Calculated properties

crystal & symmetry & system & method & remark & result \\
\hline
Ge(001) with an overlayer of GeO$_2$ & - & O atom (bonded to 2 Ge at 1.73 to 1.75 Å with an angle of 129°; 2.7 Å from the defect's centre; 4.0 Å into the amorphous GeO2 from the interface) at an O vacancy (charge 0; 1.5 Å into the amorphous GeO2 from the interface) in a stack & HSE06 ΔSCF & atoms' shifts narrowly missed their lab check; one small model of the interface & ΔBE (O 1s, same atom, with defect minus without) -0.51 eV \\
a free-standing (010) film of 6 cation layers cut from polar orthorhombic (Pca21) HfO2 & - & polar axis c, 2×1 cell, bare, doped with 1 Al for Hf and 1 interstitial H per 53 Å² cell, dopants in the outermost cation layer at the face with the higher vacuum level before doping & LDA on r²SCAN+rVV10 geometries & not checked against measurements & Al solution energy with α-Al2O3 and H$_2$O as reactants and monoclinic HfO$_2$ as product -1.097 eV per Al; change in vacuum level difference upon doping (initially higher-E$_{vac}$ face minus initially lower-E$_{vac}$ face) -0.94 eV \\
amorphous InGaZnO$_4$ with a low mass density of 5.24 g cm⁻³ & - & mean spectrum of 8 random O atoms, pristine structure from quench run 5, 1 eV line broadening, absolute energy scale set by the measured peak of ZnO & r²SCAN with half a core hole & not checked against measurements; a learned potential made the glass & peak photoabsorption cross section in the single-peaked O K-edge spectrum 0.90 Mb \\
gaseous AlMe2(Me-amd) & - & name: (N,N'-dimethylacetamidinato)dimethylaluminium & binary-encounter-Bethe (BEB) theory on G0W0 levels//ωB97X-D3(BJ) & not checked against measurements & rate coefficient for ionization by electron impact (Maxwell–Boltzmann distribution, k_BT_e = 2 eV) 7.9e-16 m³/s; rate coefficient for ionization by electron impact (Maxwell–Boltzmann distribution, k_BT_e = 3 eV) 5.8e-15 m³/s; rate coefficient for ionization by electron impact (Maxwell–Boltzmann distribution, k_BT_e = 5 eV) 3.6e-14 m³/s; rate coefficient for ionization by electron impact (Maxwell–Boltzmann distribution, k_BT_e = 10 eV) 1.8e-13 m³/s \\
Zn vacancy near the interface of amorphous Al2O3 on ZnO(11-20) & - & at a depth of 2.3 Å in the ZnO from interface 1 & r2SCAN meta-GGA & one site in one model; the same calculation in HSE06 missed its lab check & trap energy E$_T$ − E$_V$ for the +1/-1 transition, with respect to the ZnO valence band 0.15 eV; trap energy E$_T$ − E$_V$ for the -1/-2 transition, with respect to the ZnO valence band 0.51 eV \\
reactant complex of the gas-phase oxidative addition Ir(MeCp) + HBr → IrH(MeCp)Br & - & multiplicity = 3 & PBE0-D3(BJ)//ωB97X-D3(BJ) & not checked against measurements; strong spin-orbit coupling is left out & enthalpy at 298 K with respect to the infinitely separated reactants -100.9 kJ/mol \\
HfO2 & Pca21 & Si on Hf's site next to Si on Hf's site, charge +1, spin 1/2, about C1 symmetry, nucleus: Hf with 7 O at 2.03 to 2.29 Å, 3.71 Å from the atom with the most spin & PBEsol on HSE06 geometries & a lower, rearranged state exists; the electron may be partly the host's own; the isotropic part lacks core polarization & Hf-177 isotropic HFCC -4.74 MHz; ¹⁷⁷Hf dipolar HFC A$_{dip}$ (A∥ = A$_{iso}$ + 2A_dip) -0.12 MHz \\
gallium nitride (GaN) & - & pair made of an As substitutional on N and a vacant N site (As$_{\mathrm{N}}$–Va$_{\mathrm{N}}$), net spin moment: 0 μB for charge +1, 1 μB for charge 0, metastable defect configuration for charge +1 & HSE06 hybrid DFT & such values missed their lab check & PL band width W(0 K) for hole capture by the 0 state 0.39 eV \\